Formula  Case  Functional  Remark  ΔrH(298 K) [eV]
reaction 3 RhCl(PF3)2(g) + 11/2 SiH3CH3(g) → Rh3Si4(s) + 6 PF3(g) + 3/2 SiCl2(g) + 33/4 H2(g) + 11/2 CH3(g)  -  CCSD(T) with measured sublimation enthalpies and rev-vdW-DF2's formation energy of the solid  -  4.49
reaction IrCl(CO)3(g) + 1/6 B2H6(g) → Ir(s) + 1/3 BCl3(g) + 3 CO(g) + 1/2 H2(g)  -  ωB97M(2) with measured sublimation enthalpies  the same calculation in ωB97M-V missed its lab check  1.33
reaction Ru(C6H6)(chd)(g) + 5 CH3CH(CH3)OH(g) → Ru(s) + 5 CH3C(CH3)O(g) + 6 C2H4(g)  chd: 1,3-cyclohexadiene  ωB97M(2) with measured sublimation enthalpies  the same calculation in ωB97M-V missed its lab check  4.15
the reaction Rh(C2H4)2Cp(g) + 25/2 N2O(g) → Rh(s) + 2 C2H4(g) + 5 CO2(g) + 25/2 N2(g) + 5/2 H2O(g)  -  ωB97M(2) with measured sublimation enthalpies  the same calculation in ωB97M-V missed its lab check  -38.20
reaction Mo(acac)3(g) + 4 chd(g) → Mo(s) + 7/2 cyclo[CH2CH2CH2CH2CHCH](g) + 3 CH3CCC(CH3)O(g) + 3 CO(g)  acac: acetylacetonate, chd: 1,3-cyclohexadiene  ωB97M(2) with measured sublimation enthalpies  the same calculation in ωB97M-V missed its lab check  5.17
reaction Mo((CH3)3CN)2(N(CH3)2)2(g) + 2/3 Si3H8(g) → MoSi2(s) + (CH3)3CNH2(g) + CH3C(CH2)CH3(g) + 2 CH3NCH2(g) + 19/6 H2(g) + 1/2 N2(g)  -  ωB97M-V with measured sublimation enthalpies and rev-vdW-DF2's formation energy of the solid  this method missed its lab check  -1.49
reaction 3 [AlCl3]2(g) + 1/2 [ScI3]2(g) + 6 H2(g) → Al3Sc(s) + 3 AlCl2I(g) + 12 HCl(g)  -  ωB97M-V with measured sublimation enthalpies and rev-vdW-DF2's formation energy of the solid  this method missed its lab check  16.60
reaction Co(acac)3(g) + 1/3 Si3H8(g) → CoSi(s) + 9/4 CH3CHCHC(CH3)O(g) + 15/4 CO(g) + 17/6 H2(g)  acac: acetylacetonate  ωB97M(2) with measured sublimation enthalpies and rev-vdW-DF2's formation energy of the solid  the same calculation in ωB97M-V missed its lab check  3.47
reaction 3 Al(CH3CH(CH2)CH3)3(g) + Cu(P(CH3)3)(acac)(g) → CuAl2(s) + Al(CH3CH(CH2)CH3)2(acac)(g) + 7 CH3C(CH2)CH3(g) + P(CH3)3(g) + 7/2 H2(g)  acac: acetylacetonate  ωB97M-V with measured sublimation enthalpies and rev-vdW-DF2's formation energy of the solid  this method missed its lab check  1.96
the reaction 3 MoO2Br2(g) + 5 Si2Cl6(g) + 15 H2(g) → Mo3Si(s) + 3 SiBr2(g) + 6 SiO(g) + 30 HCl(g)  -  ωB97M-V with measured sublimation enthalpies and rev-vdW-DF2's formation energy of the solid  this method missed its lab check  26.02
reaction WOCl4(g) → W(s) + 2 Cl2(g) + 1/2 O2(g)  -  ωB97M-V with measured sublimation enthalpies  this method missed its lab check  6.46
the reaction Co(acac)3(g) + 2 SiH4(g) → CoSi2(s) + 6 C2H4(g) + 3 CO2(g) + 5/2 H2(g)  acac: acetylacetonate  ωB97M-V with measured sublimation enthalpies and rev-vdW-DF2's formation energy of the solid  this method missed its lab check  1.32
the reaction WF6(g) + 7/4 Si2H6(g) → WSi2(s) + 3/2 SiF4(g) + 21/4 H2(g)  -  ωB97M(2) with measured sublimation enthalpies and rev-vdW-DF2's formation energy of the solid  the same calculation in ωB97M-V missed its lab check  -7.48
the reaction Ir(C2H4)2Cp(g) + 2 Al(C2H5)3(g) → IrAl(s) + Al(C2H5)2Cp(g) + 5 C2H4(g) + C2H6(g) + H2(g)  -  ωB97M-V with measured sublimation enthalpies and rev-vdW-DF2's formation energy of the solid  this method missed its lab check  -0.30
reaction Ru(acac)3(g) + 4 SiH2I2(g) → RuSi(s) + SiI4(g) + 3 CH3CHO(g) + 2 CH3CCH(g) + 2 SiI2(g) + 3 CO(g) + 9/2 H2(g)  acac: acetylacetonate  ωB97M-V with measured sublimation enthalpies and rev-vdW-DF2's formation energy of the solid  this method missed its lab check  7.83
reaction 3 IrCp(CO)2(g) + 5 SiH3N(CH3)2(g) → Ir3Si5(s) + 4 CpH(g) + 5 HCN(g) + 6 CO(g) + 31/2 H2(g)  -  ωB97M-V with measured sublimation enthalpies and rev-vdW-DF2's formation energy of the solid  this method missed its lab check  8.41